Calculated properties

Calculations on Au4V3Nb (I4/mmm, tetragonal) with HSE06 yield a bulk modulus B of 110 GPa.
Calculations on Sr2GeSiN4 (I-4, tetragonal) with PBEsol yield a bulk modulus B of 127 GPa.
With PBEsol, we obtain for GaAl3YSr (R3m, rhombohedral) a bulk modulus B of 67 GPa.
Calculations on AlTiTa2N2 (P4/nmm, tetragonal) with PET-MAD-S 1.6 (machine-learned potential) yield a bulk modulus B of 204 GPa.
With r²SCAN, we obtain for Zn4ScY (C2/m, monoclinic) a bulk modulus B of 75 GPa.
Calculations on CuCs5Sb2 (R-3m, rhombohedral) with PBEsol yield a bulk modulus B of 14 GPa.
With PET-MAD-S 1.6 (machine-learned potential), we obtain for Ca2CN2F2 (P-3m1) a bulk modulus B of 77 GPa.
Calculations on Ta2YLaO8 (C2, monoclinic) with MACE-MPA-0 (machine-learned potential) yield a bulk modulus B of 138 GPa.
Calculations on LaZrAs (P4/nmm) with PBEsol yield a bulk modulus B of 84 GPa.
Calculations on Al2MgSe4 (I-4, tetragonal) with HSE06 yield a bulk modulus B of 37 GPa.
With HSE06, we obtain for PtNb2Si2 (Immm, orthorhombic) a bulk modulus B of 226 GPa.
With rVV10, we obtain for SbPO2F6 (P-1) a bulk modulus B of 14 GPa.
Calculations on AgLiZrHf (P4mm, tetragonal) with PBEsol yield a bulk modulus B of 55 GPa.
With HSE12s, we obtain for AlCuScLi (F-43m, cubic) a bulk modulus B of 79 GPa.
Calculations on Fe2SrSiP (I4mm, tetragonal) with PBEsol yield a bulk modulus B of 87 GPa.
Calculations on CaCdGa3 (I-4m2) with PBEsol yield a bulk modulus B of 58 GPa.
With PBEsol, we obtain for ZrWTiN2 (Cc) a bulk modulus B of 274 GPa.
Calculations on Ca5As8 (C2/m, monoclinic) with PBEsol yield a bulk modulus B of 48 GPa.
With PBEsol, we obtain for IrRh3Cu (Cm) a bulk modulus B of 285 GPa.
Calculations on PtMn2B2 (Cmmm, orthorhombic) with MACE-MPA-0 (machine-learned potential) (remark: doubtful: it relaxed to a cell whose proportions differ from the given one's by over 8%) yield a bulk modulus B of 192 GPa.
With PBEsol, we obtain for PdK2S2 (Cmc2_1, orthorhombic) a bulk modulus B of 36 GPa.
With PBEsol, we obtain for InAlPb2 (P4/mmm) a bulk modulus B of 46 GPa.
Calculations on V4CN (C2/m, monoclinic) with PBEsol yield a bulk modulus B of 245 GPa.
With MACE-MPA-0 (machine-learned potential), we obtain for NbMo4Pt2Ru (P-4m2) a bulk modulus B of 245 GPa.
Calculations on Cs3Na3P2 (R-3m) with PBEsol yield a bulk modulus B of 13 GPa.
Calculations on Ge7Si5C2 (R3m, rhombohedral) with SevenNet-l3i5 (machine-learned potential) yield a bulk modulus B of 83 GPa.
With PBEsol, we obtain for PdCo3GeSi3 (R3, rhombohedral) a bulk modulus B of 204 GPa.
With MACE-MPA-0 (machine-learned potential), we obtain for NiPtSi (P4/nmm, tetragonal) a bulk modulus B of 201 GPa.
With PBEsol, we obtain for In3AgP2Se2 (P-4m2, tetragonal) a bulk modulus B of 60 GPa.
With optB88-vdW, we obtain for IrW3 (Pm-3n, cubic) a bulk modulus B of 318 GPa.
Calculations on SnAgBaNaSe4 (I-4, tetragonal) with SevenNet-0 (machine-learned potential) yield a bulk modulus B of 27 GPa.
Calculations on Al5P3Sb2 (I-4m2, tetragonal) with PET-OMAD-S (machine-learned potential) yield a bulk modulus B of 69 GPa.